Computed values

Li2CdSnTe4 (lithium cadmium tin telluride) (I-4) by r²SCAN+rVV10 -> B0 27 GPa
CaMgSb (calcium magnesium antimonide) (P4/nmm) by DFT-PBEsol -> mean specific surface energy of the Wulff polyhedron 0.43 J/m^2, area fraction of the dominant facet family in the Wulff shape 54 %, Wulff shape flatness 1, elongation of the equilibrium crystal shape 1.01, sphericity Ψ of the equilibrium particle shape 0.91, energy of formation for a particle 5 nanometres in size -0.537 eV/atom
Ca5Pt3 intermetallic (I4/mcm) by r²SCAN+rVV10 -> magnetic moment per atom 0.0 μB/atom
CuGa3P2Se2 (P-4m2) by DFT-r2SCAN -> crystal density 4.87 g cm⁻³, formation energy with respect to competing phases 8 meV per atom, atomisation energy per atom 3.57 eV/atom
Zr2Fe12P7 (zirconium iron phosphide) (P-6), (10-10) facet by DFT-r2SCAN -> surface energy σ 1.9 J/m^2
CuCd8Sb15 (P1), (10-1) surface by r²SCAN+rVV10 (remark: perhaps lowered by a distortion) -> surface energy σ 0.5 J/m^2
rhombohedral aluminum carbide (R-3m) by the study of doping limits (r²SCAN, against HSE06's band edges) -> upper limit of the Fermi level under n-type doping, measured down from the CBM -0.15 eV, p-type pinning level E_pin − E_VBM 0.10 eV, higher of the two doping limits, each measured into the gap from its band edge 0.10 eV
Ga7AlP8 (gallium aluminum phosphide) (F-43m), Fe_Al center by r²SCAN, against HSE06's band edges -> acceptor ionization energy 1.03 eV, depth ΔE of the deepest defect level from the closer of Ec and Ev 1.03 eV